Q: What does optB88-vdW//r2SCAN+rVV10 give for the reaction MoCl5 → MoCl5* (between the inhibitors) at a full inhibitor layer of FC6H4NH2 (bound by FC6H4NH2 → C6H5NF* + ½ H2; 2.7 per nm²) on clean tungsten (110) surface (in-plane cell area 1.48 nm²) (remark: not checked against measurements; the adsorbed precursor is ionized, so this holds only at about one per cell; the inhibitors move aside, over an unknown barrier; the top may be a constrained point on the way into the layer)?
A: The activation barrier relative to the adsorbed state is 2.13 eV.

Task: estimate the transition-state theory on r2SCAN+rVV10 result for tricarbonyl(trimethylenemethane)ruthenium adsorbed on a full inhibitor layer of isopropanol (bound by iPrOH → C3H7O* + ½ H2; 3.4 per nm²), less one molecule per cell, on clean copper (111) surface (at a gas pressure of 10 Pa, in a 1.48 nm² simulation cell) (remark: not checked against measurements; it binds more strongly between the inhibitors; rates may be too high at low temperature; the inhibitors move aside, over an unknown barrier; with estimated vibrations).
Answer: log10 θeq of the intact molecule at 250 °C, neglecting reactions -10.3

Q: What does transition-state theory on rev-vdW-DF2//r2SCAN+rVV10 give for the reaction Ru(tmm)(CO)3 → Ru(tmm)(CO)2* + CO (Ru(tmm)(CO)3 = tricarbonyl(trimethylenemethane)ruthenium) at a full inhibitor layer of (dimethylamino)trimethylsilane (bound by SiMe3(NMe2) → SiC3H9* + C2H6N*; 0.7 per nm²) on dehydrated amorphous SiO₂ with 1.4 free OH groups per nm² and strained, exposed Si atoms (at a gas pressure of 10 Pa, in a 1.45 nm² simulation cell) (remark: not checked against measurements; one patch of a glass that a learned potential made; the slab has a lower form; with estimated vibrations)?
A: The log10 of the net turnover frequency in s⁻¹ at 150 °C, neglecting competing reactions is -13.1, the log10 of the net turnover frequency in s⁻¹ at 250 °C, neglecting competing reactions is -10.8 and the log10 of the net turnover frequency in s⁻¹ at 350 °C, neglecting competing reactions is -9.2.

Q: What does transition-state theory on HSE06-D3(BJ)//r2SCAN+rVV10 give for the reaction O-H* + Hf(MeCp)2Me2 → O-Hf(MeCp)Me2* + MeCpH (Hf(MeCp)2Me2 = dimethylbis(methylcyclopentadienyl)hafnium) at a full inhibitor layer of acetylacetone (enol) (bound by Hacac + OH* → C5H7O2* + H2O; 3.3 per nm²) on amorphous HfO₂ with 6.7 OH/nm² (at a gas pressure of 10 Pa, in a 1.19 nm² simulation cell) (remark: not checked against measurements; from a constrained structure, not a true saddle; one patch of a glass that a learned potential made; the final products' energy is unknown; with estimated vibrations)?
A: The log10 of the net turnover frequency in s⁻¹ at 150 °C, neglecting competing reactions is -52.4, the log10 of the net turnover frequency in s⁻¹ at 250 °C, neglecting competing reactions is -42.9 and the log10 of the net turnover frequency in s⁻¹ at 350 °C, neglecting competing reactions is -36.4.

Task: estimate the transition-state theory on r2SCAN+rVV10 result for TiI4 adsorbed on a full inhibitor layer of butanethiol (bound by BuSH → C4H9S* + ½ H2; 5.6 per nm²) on clean TiN(100) (at a gas pressure of 10 Pa, in a 1.78 nm² simulation cell) (remark: not checked against measurements; its electronic state is in doubt; the reference layer relaxed to a lower form; with estimated vibrations).
Answer: log10 θeq of the intact molecule at 400 °C, neglecting reactions -11.1

Q: What does transition-state theory on r2SCAN+rVV10 give for the reaction Hf(MeCp)2Me2 → Hf(MeCp)2Me* + Me* (Hf(MeCp)2Me2 = dimethylbis(methylcyclopentadienyl)hafnium) on clean molybdenum (110) surface (at a gas pressure of 10 Pa, in a 1.12 nm² simulation cell) (remark: this method missed its lab check on sticking probabilities; from a constrained structure, not a true saddle; the adsorbed molecule has a nearly broken bond; with estimated vibrations)?
A: The log10 of the prefactor of the reaction from the adsorbed state in s⁻¹ at 250 °C is 13.5 and the log10 k_fwd (k_fwd in s⁻¹, adsorbed reactant) at 250 °C is 4.0.

Task: estimate the transition-state theory on optB88-vdW//r2SCAN+rVV10 result for the reaction [C8H18O3P]H* + Hf(NMe2)4 → [C8H18O3P]Hf(NMe2)3* + HNMe2 (Hf(NMe2)4 = tetrakis(dimethylamido)hafnium) at a full inhibitor layer of octylphosphonic acid (bound by OctPO3H2 → PC8H18O3* + ½ H2; 5.7 per nm²) on clean ruthenium (0001) surface (at a gas pressure of 10 Pa, in a 1.57 nm² simulation cell) (remark: not checked against measurements; a lower path may exist; an inhibitor lifts off the surface, over an unknown barrier; from a constrained structure, not a true saddle; the final products' energy is unknown; with estimated vibrations).
Answer: log10 of the net turnover frequency in s⁻¹ at 150 °C, neglecting competing reactions -116.0, log10 of the net turnover frequency in s⁻¹ at 250 °C, neglecting competing reactions -95.1 and log10 of the net turnover frequency in s⁻¹ at 350 °C, neglecting competing reactions -80.9

Q: What does transition-state theory on r2SCAN+rVV10 give for the reaction Ru(EtCp)2 → Ru(EtCp)* + EtCp* (Ru(EtCp)2 = bis(ethylcyclopentadienyl)ruthenium) on amorphous Al2O3 with 7.2 F per nm² (1.11 nm² cell, gas at 10 Pa) (remark: this method missed its lab check on sticking probabilities; an unconfirmed saddle; crowded by its periodic images; one patch of a glass that a learned potential made; the product can fall back, so it assumes a further step that takes 1 s; the saddle may be that of another motion; the slab has a lower form; with estimated vibrations)?
A: The log10 of the net turnover frequency in s⁻¹ at 150 °C, neglecting competing reactions is -37.4, the log10 of the net turnover frequency in s⁻¹ at 250 °C, neglecting competing reactions is -32.6, the log10 of the net turnover frequency in s⁻¹ at 350 °C, neglecting competing reactions is -29.6 and the log10 of the net turnover frequency in s⁻¹ at 450 °C, neglecting competing reactions is -27.4.

Task: estimate the transition-state theory on HSE06-D3(BJ)//r2SCAN+rVV10 result for the reaction O-[C3H9Si]* + Ru(EtCp)2 → O-Ru(EtCp)* + [C3H9Si]EtCp (Ru(EtCp)2 = bis(ethylcyclopentadienyl)ruthenium) at a full inhibitor layer of (dimethylamino)trimethylsilane (bound by SiMe3(NMe2) + H* → SiC3H9* + C2H7N; 2.8 per nm²) on native cobalt oxide, modelled as wurtzite CoO(0001) with 5.7 bridging OH/nm² (at a gas pressure of 10 Pa, in a 1.40 nm² simulation cell) (remark: not checked against measurements; from a constrained structure, not a true saddle; with estimated vibrations).
Answer: log10 k_fwd (k_fwd in s⁻¹, adsorbed reactant) at 250 °C -50.2

Q: What does ωB97M-V//r2SCAN+rVV10 give for the reaction Si-H* + Si3H8 → Si-SiH2(SiH3)* + SiH4 on Si(110):H with one Si–H bond per top-layer atom (in-plane cell area 1.25 nm²) (remark: not checked against measurements)?
A: The reaction energy to the adsorbed products, relative to the separated reactants is -0.55 eV, the reaction energy from the separated reactants to the separated products is -0.33 eV and the by-product desorption energy is 0.21 eV.

Q: What does rev-vdW-DF2//r2SCAN+rVV10 give for the reaction [C4H9S]* + Ru(EtCp)2 → EtCp* + [C4H9S]Ru(EtCp) (Ru(EtCp)2 = bis(ethylcyclopentadienyl)ruthenium) at a full inhibitor layer of butanethiol (bound by BuSH → C4H9S* + H*; 4.4 per nm²), less one molecule per cell, on bare Pnma-NiSi(010) (b < a, c) (in-plane cell area 1.13 nm²) (remark: not checked against measurements; from a constrained structure, not a true saddle; the reference layer relaxed to a lower form; the slab has a lower form)?
A: The ETS − E(separated reactants) is 2.96 eV and the activation barrier relative to the adsorbed state is 3.54 eV.

Task: estimate the transition-state theory on r2SCAN+rVV10 (no better than guessing on published processes) result for the initial uptake of (2,4-dimethylpentadienyl)(ethylcyclopentadienyl)ruthenium with no inhibitor on clean Ru(0001) compared with amorphous Ta₂O₅ with an OH density of 4.7 nm⁻² (partial pressure of the precursor: 10 Pa) (remark: this method missed its lab check on sticking probabilities; first steps on ideal surfaces, not a film's selectivity; one patch of a glass that a learned potential made; the slab has a lower form; this approach missed its lab check on selectivity; uptake on Ru(0001) may be too high; uptake on Ta2O5 may be too low).
Answer: base-10 logarithm of the uptake rate on Ru(0001) relative to Ta₂O₅ at 250 °C 8.2 and base-10 logarithm of the uptake rate on Ru(0001) relative to Ta₂O₅ at 350 °C 6.7

Task: estimate the r2SCAN+rVV10 result for the reaction Ru(chd)(CO)2* + H2 → RuH(chd)(CO)2* + H* (with that H on an atom that held the fragment) on amorphous MoO3 with 4.1 OH per nm² (a model of molybdenum's native oxide), carrying the product of Ru(chd)(CO)3 → Ru(chd)(CO)2* + CO (in-plane cell area 1.46 nm²) (remark: not checked against measurements; one patch of a glass that a learned potential made; the precursor's own reaction is doubtful).
Answer: reaction energy to the adsorbed products, relative to the separated reactants -0.85 eV

Q: What does transition-state theory on r2SCAN+rVV10 give for MoO2Cl2 adsorbed on a full inhibitor layer of pyridine (bound by pyridine → C5H4N* + ½ H2; 4.2 per nm²) on clean platinum (111) surface (at a gas pressure of 10 Pa, in a 1.67 nm² simulation cell) (remark: not checked against measurements; the adsorbed precursor is ionized, so this holds only at about one per cell; with estimated vibrations)?
A: The log10 θeq of the intact molecule at 400 °C, neglecting reactions is -6.1.

Q: What does r2SCAN+rVV10 give for tricarbonyl(2,3-dimethylbutadiene)ruthenium adsorbed on bare WC(0001), ending in W (0.88 nm² cell) (remark: not checked against measurements)?
A: The molecular ΔE_ads (negative for binding) is -5.62 eV.

Q: What does transition-state theory on r2SCAN+rVV10 give for the reaction Hf(NEtMe)4 → Hf(NEtMe)3* + NEtMe* (Hf(NEtMe)4 = tetrakis(ethylmethylamido)hafnium) on clean NiAl(110) (at a gas pressure of 10 Pa, in a 0.92 nm² simulation cell) (remark: this method missed its lab check on sticking probabilities; crowded by its periodic images; the product can fall back, so it assumes a further step that takes 1 s)?
A: The log10 of the net turnover frequency in s⁻¹ at 150 °C, neglecting competing reactions is -2.7, the log10 of the net turnover frequency in s⁻¹ at 250 °C, neglecting competing reactions is -2.1, the log10 of the net turnover frequency in s⁻¹ at 350 °C, neglecting competing reactions is -4.1 and the log10 of the net turnover frequency in s⁻¹ at 450 °C, neglecting competing reactions is -6.1.

Q: What does transition-state theory on r2SCAN+rVV10 give for the reaction C4H12NOSi* + H2 → C4H13NOSi + H* at a full inhibitor layer of bis(dimethylamino)dimethylsilane (bound by SiMe2(NMe2)2 + H* → SiC4H12N* + C2H7N; 1.9 per nm²) on OH-terminated disordered RuO₂ layer on Ru(0001) at 3.8 OH/nm², modelling native ruthenium oxide (at a gas pressure of 10 Pa, in a 1.57 nm² simulation cell) (remark: this method missed its lab check on layers' densities and losses; one patch of a glass that a learned potential made; the loss may only thin the layer; the reference surface relaxed to a lower form; the surface rearranged as it relaxed)?
A: The log10 of the net turnover frequency in s⁻¹ at 150 °C, neglecting competing reactions is -2.7, the log10 of the net turnover frequency in s⁻¹ at 250 °C, neglecting competing reactions is -0.4, the log10 of the net turnover frequency in s⁻¹ at 350 °C, neglecting competing reactions is 0.9 and the log10 of the net turnover frequency in s⁻¹ at 450 °C, neglecting competing reactions is 1.5.